Simulation summary

The (011̄2) surface of Li₂NbO₃ (space group R3̄c) was studied in r2SCAN meta-GGA, where its surface energy σ equals 1.1 J m-2.

Within r²SCAN+rVV10, the (011̄5) surface of ZnInSbTe (space group R3m) (remark: may be polar) is found to have a surface energy σ of 0.6 J m-2.

The (0 0 1) surface of Ca₂La₇Ni₃N₉ (space group C2/m) was studied in r2SCAN meta-GGA, where its surface energy σ equals 0.9 J m-2.

Within r2SCAN meta-GGA, the (011̄1) surface of Cs₃BI₆ (space group P3) is found to have a surface energy σ of 0.0 J m-2.